DFT results

According to DFT (PBE), B2NAs (space group P-4m2) (uniaxial ε_[001] = -1.5%, ε⊥ = 0) has a mean nearest-neighbor separation of 1.779 Å, a minimum first-shell coordination distance d_min of N of 1.713 Å and a distance from nitrogen to the furthest atom in its first coordination sphere of 1.713 Å. According to DFT (PBE), Cd2SeS (space group Pmn2_1) (+1.5% equibiaxial strain in (001), other strain components zero) has a mean nearest-neighbor separation of 2.622 Å, a minimum first-shell coordination distance d_min of Se of 2.695 Å and a distance from selenium to the furthest atom in its first coordination sphere of 2.710 Å. At the DFT (PBEsol) level, TiO2 (space group P3_121) (+3.6% equibiaxial strain in (0001), other strain components zero) shows a mean nearest-neighbor separation of 1.839 Å, a minimum first-shell coordination distance d_min of Ti of 1.839 Å and a distance from titanium to the furthest atom in its first coordination sphere of 1.839 Å. At the DFT (PBE) level, Co3Pd5Ni2 (space group P3m1) (uniaxial ε_[11-20] = +3%, ε⊥ = 0) shows a mean nearest-neighbor separation of 2.568 Å, a minimum first-shell coordination distance d_min of Pd of 2.611 Å and a distance from palladium to the furthest atom in its first coordination sphere of 2.881 Å. At the DFT (PBE) level, ScNaF4 (space group R-3m) (+2.4% uniaxial strain along [0001], other dimensions held) shows a mean nearest-neighbor separation of 2.161 Å, a minimum first-shell coordination distance d_min of F of 2.017 Å and a distance from fluorine to the furthest atom in its first coordination sphere of 2.683 Å. According to DFT (PBEsol), YAlN2 (space group P3m1) (-2.4% equibiaxial strain in (0001), other strain components zero) has a mean nearest-neighbor separation of 1.976 Å, a minimum first-shell coordination distance d_min of Al of 1.853 Å and a distance from aluminum to the furthest atom in its first coordination sphere of 2.003 Å. At the DFT (PBE) level, Ag2Cu3InSn2 (space group Pm) (uniaxial ε_[010] = +2%, ε⊥ = 0) shows a mean nearest-neighbor separation of 2.718 Å, a minimum first-shell coordination distance d_min of Sn of 2.751 Å and a distance from tin to the furthest atom in its first coordination sphere of 3.099 Å. At the PBE+D3(BJ) level, SnSSe (space group P-6m2) (same cell size and shape as TiSSe) shows a mean nearest-neighbor separation of 2.632 Å and an average distance from the Sn site to its 6 nearest neighbors of 2.632 Å. According to DFT (PBEsol), Au4BN2Cl (space group P4/mmm) (same cell size and shape as Ag4BN2Cl) has a mean nearest-neighbor separation of 2.001 Å and an average distance from the Au site to its 2 nearest neighbors of 2.247 Å. At the DFT (PBEsol) level, BaTaO3 (space group Pm-3m) (same cell size and shape as BaPaO3) shows a mean nearest-neighbor separation of 2.404 Å and an average distance from the Ta site to its 6 nearest neighbors of 2.220 Å. According to DFT (PBEsol), Ge2STe (space group Pm) (under +4.5% shear between [001] and [010]) has a mean nearest-neighbor separation of 2.546 Å, a minimum first-shell coordination distance d_min of S of 2.427 Å and a distance from sulfur to the furthest atom in its first coordination sphere of 2.575 Å. According to DFT (PBEsol), CdZn4S5 (space group R3m) (same cell size and shape as CdZn4Se5) has a mean nearest-neighbor separation of 2.444 Å and an average distance from the S site to its 4 nearest neighbors of 2.482 Å.